First-principles data

B on Si's site with added H near the interface of pseudomorphic Si0.75Ge0.25 on Si(001), 7.6 Å into the Si0.75Ge0.25 from interface 1; HISS (remark: one site in one model; a metastable level in HSE06; the passivant doesn't stay bonded at the defect; the same calculation in HSE06 missed its lab check); transition level above valence band of Si0.75Ge0.25 (-1/-2): 0.63 eV
O vacancy near the SiO2/strained-Si0.75Ge0.25(110) interface, strain set by Si, a-SiO2 side, 3.4 Å from interface 2, site with 2 Si nearest neighbors; TASK (remark: one site in one model; one charge is only metastable; the carrier is trapped on other atoms nearby; its rebonding leaves an atom further out short of a bond; the same calculation in HSE06 missed its lab check); transition level above valence band of Si0.75Ge0.25 (+2/+1): -0.13 eV; transition level above valence band of Si0.75Ge0.25 (+1/0): -1.65 eV